| formula | case | functional | shortest bond from adsorbate C to surface Co [Å] | shortest bond from adsorbate C to surface Al [Å] | C-H bond length within the adsorbate [Å] |
|---|---|---|---|---|---|
| CH2 adsorbed on Al/Co-terminated CoAl(110) precovered with 7.7 CH3 per nm² | 0.91 nm² cell | rev-vdW-DF2 | 1.94 | 2.12 | 1.11 |